Computed values

We ran DFT (r2SCAN) on the (112) surface of chalcopyrite BeSnP2 (remark: may be polar) and found that its surface energy γ is 1.01 J m-2. When the (112) surface of Na2ZrTeO6 (P21/c, No. 14) is calculated with DFT (r2SCAN), the surface energy γ is 1.43 J m-2. We ran r2SCAN+rVV10 on the (101) surface of Na3CuTe2 (Pnma, No. 62) and found that its surface energy γ is 0.38 J m-2. When the (010) surface of RbCu2VS4 (Ama2, No. 40) is calculated with DFT (r2SCAN), the surface energy γ is 0.15 J m-2. When the (130) surface of V3GaN (Cmcm, No. 63) is calculated with DFT (r2SCAN), the surface energy γ is 1.77 J m-2. When the (100) surface of σ-Ta2Al (P42/mnm) is calculated with DFT (r2SCAN), the surface energy γ is 2.58 J m-2. We ran DFT (r2SCAN) on the (331) surface of NiIrP (F-43m, No. 216) (no spin) and found that its surface energy γ is 1.62 J m-2. When the (100) surface of SrSn3Se4 (Pm-3m) is calculated with r2SCAN+rVV10, the surface energy γ is 0.37 J m-2. We ran DFT (r2SCAN) on the (111) surface of Fe(SCN)2 (C2/m) and found that its surface energy γ is 0.12 J m-2. We ran DFT (r2SCAN) on the (11-21) surface of ErMgTl (P-62m) and found that its surface energy γ is 1.07 J m-2. When the (001) surface of Bi (C2/m) is calculated with r2SCAN+rVV10, the surface energy γ is 0.38 J m-2. When Bi (phase not stated) is measured, the mean surface energy is 0.5 J/m² (513 K). We ran r2SCAN+rVV10 on the (01-18) surface of ZnAlSbTe (R3m, No. 160) and found that its surface energy γ is 0.61 J m-2. When the (10-1) surface of TlSeS (C2) is calculated with r2SCAN+rVV10, the surface energy γ is 0.31 J m-2. We ran DFT (r2SCAN) on the (013) surface of Y3Pd2Zn9 (Immm, No. 71) and found that its surface energy γ is 1.32 J m-2. We ran r2SCAN+rVV10 on the (110) surface of Ag2In2GeS6 (Cc, No. 9) (remark: may be polar) and found that its surface energy γ is 0.54 J m-2. When the (111) surface of Sr2Ni5Zn5 (Cmmm) (no spin) is calculated with DFT (r2SCAN), the surface energy γ is 1.16 J m-2. We ran DFT (r2SCAN) on the (112) surface of ScRu4Ga3 (Pmmm, No. 47) and found that its surface energy γ is 1.91 J m-2. When the (102) surface of CdIn2SiAs4 (I-42m) is calculated with r2SCAN+rVV10, the surface energy γ is 0.73 J m-2. When the (011) surface of YScSe3 (Cmcm, No. 63) is calculated with DFT (r2SCAN), the surface energy γ is 0.51 J m-2. When the (010) surface of Ho2MgGeO6 (P21/c) is calculated with DFT (r2SCAN), the surface energy γ is 1.54 J m-2. We ran DFT (r2SCAN) on the (111) surface of Ca2Sn (Pnma, No. 62) and found that its surface energy γ is 0.70 J m-2. When the (0001) surface of Y6WO12 (R-3, No. 148) is calculated with DFT (r2SCAN), the surface energy γ is 0.89 J m-2. When the (001) surface of Mo2Si (I4/mcm) is calculated with DFT (r2SCAN), the surface energy γ is 2.92 J m-2. When the (01-12) surface of Bi2In2Se5 (P-3m1, No. 164) is calculated with r2SCAN+rVV10, the surface energy γ is 0.53 J m-2. We ran DFT (r2SCAN) on the (30-1) surface of Ba3Sn2N2 (P21/m) and found that its surface energy γ is 0.53 J m-2. We ran DFT (r2SCAN) on the (211) surface of ScHf3N (Pmn21, No. 31) and found that its surface energy γ is 1.88 J m-2. We ran DFT (r2SCAN) on the (010) surface of Sc6Co2In (Immm, No. 71) and found that its surface energy γ is 1.30 J m-2. When the (110) surface of wurtz-stannite Cu2ZnSiS4 is calculated with DFT (r2SCAN), the surface energy γ is 0.34 J m-2. We ran r2SCAN+rVV10 on the (10-10) surface of Cs6HgO2 (P-31m) and found that its surface energy γ is 0.18 J m-2. When the (100) surface of As2TeSe2 (C2/m, No. 12) is calculated with DFT (r2SCAN), the surface energy γ is 0.07 J m-2. We ran DFT (r2SCAN) on the (110) surface of AgCu2PS4 (Pmn21, No. 31) and found that its surface energy γ is 0.23 J m-2. We ran DFT (r2SCAN) on the (10-11) surface of La3O3Se (R-3) and found that its surface energy γ is 0.82 J m-2.